Computed values

formula & case & method & remark & lowest removal energy found among the sites, with any ligands supplied by the surface [eV] \\
\hline
initially bare TiN(100), after adsorbing 8.4 Br per nm² & removal of one surface atom as TiBr(g), 0.71 nm² cell & r²SCAN+rVV10 & not checked against measurements; an upper bound & 6.79 \\
In$_{2}$O$_{3}$(111) (bixbyite phase, fluorinated, 3.4 μ-F/nm²) + 0.6 adsorbed HF/nm² & removal of one surface atom as InF3(g), 1.78 nm² slab cell & rev-vdW-DF2//r²SCAN+rVV10 & not checked against measurements; an upper bound & 5.89 \\
F-covered InP(110) at a coverage of 2.7 F atoms/nm², starting from the clean surface & removal of one surface atom as PF3(g), 1.47 nm² slab cell & HSE06//r²SCAN+rVV10 & not checked against measurements; a rebuilt layer, which a real surface needn't reach; an upper bound & 1.26 \\
initially bare Si(100), with buckled dimers (p(2×2)), after adsorbing 3.4 Cl per nm² & removal of one surface atom as SiCl2(g), 1.18 nm² cell & r²SCAN+rVV10 & not checked against measurements; an upper bound & 5.35 \\
Br-substituted GaN(0001) (2.9 OH replaced per nm², top Ga initially 75% OH-capped and 25% H$_{2}$O-capped) & removal of one surface atom as GaBr3(g), 1.05 nm² slab cell & rev-vdW-DF2//r²SCAN+rVV10 & not checked against measurements; a rebuilt layer, which a real surface needn't reach; an upper bound; the polar slab has an unscreened field; the starting surface has a lower form & 4.92 \\
originally adsorbate-free amorphous Al$_{2}$O$_{3}$ following an uptake of 5.4 HF per nm² & removal of one surface atom as H2O(g), 1.11 nm² slab cell & HSE06//r²SCAN+rVV10 & not checked against measurements; a rebuilt layer, which a real surface needn't reach; an upper bound; one patch of a glass that a learned potential made; the slab may be too thin & 0.87 \\
Cl-covered NiAl(110) at a coverage of 13.0 Cl atoms/nm², starting from the clean surface & removal of one surface atom as Ni(g), 0.92 nm² slab cell & RPBE//r²SCAN+rVV10 & not checked against measurements; a rebuilt layer, which a real surface needn't reach; an upper bound; r2SCAN+rVV10's magnetism here may be an artefact & 4.37 \\
rearranged form of bare C54-TiSi2(001), after adsorbing 15.3 H per nm² & removal of one surface atom as SiH4(g), 1.57 nm² slab cell & rev-vdW-DF2//r²SCAN+rVV10 & not checked against measurements; a rebuilt layer, which a real surface needn't reach; an upper bound & 1.37 \\
bare W(110) following fluorine adsorption, 21.2 × 10¹⁴ cm⁻² F added & removal of one surface atom as WF6(g), 0.85 nm² slab cell & r²SCAN+rVV10 & not checked against measurements; a rebuilt layer, which a real surface needn't reach; an upper bound & 0.52 \\
bare Al(111) following fluorine adsorption, 7.3 × 10¹⁴ cm⁻² F added & removal of one surface atom as AlF3(g), 0.83 nm² slab cell & r²SCAN+rVV10 & not checked against measurements; a rebuilt layer, which a real surface needn't reach; an upper bound & 2.32 \\
bare Cu(110) following oxygen adsorption, 1.4 × 10¹⁴ cm⁻² O added & removal of one surface atom as Cu(g), 0.72 nm² slab cell & r²SCAN+rVV10 & not checked against measurements; an upper bound & 4.39 \\
(101) surface of α-cristobalite SiO$_{2}$ at an initial F coverage of 4.9 nm⁻² and an added HF coverage of 4.9 nm⁻² & removal of one surface atom as SiF4(g), 1.63 nm² slab cell & r²SCAN+rVV10 & not checked against measurements; a rebuilt layer, which a real surface needn't reach; an upper bound & 2.72 \\